| crystal | system | functional | remark | (+2/0) charge transition level above the a-Al2O3 VBM [eV] |
|---|---|---|---|---|
| oxygen vacancy near the a-Al2O3/a-SiO2 interface | 5.2 Å from interface 1 in a-Al2O3, coordinated by 4 Al | TASK | one site in one model; a nearby site is lower; a lower state of another sort isn't counted; includes a wider rearrangement of the stack; a lower structure may be missing; the same calculation in HSE06 missed its lab check | 3.88 |